Computed values

[r²SCAN+U+rVV10] NiSe₂O₅ (nickel(II) diselenite) [C2/c]: volume = 13.0 Å³/atom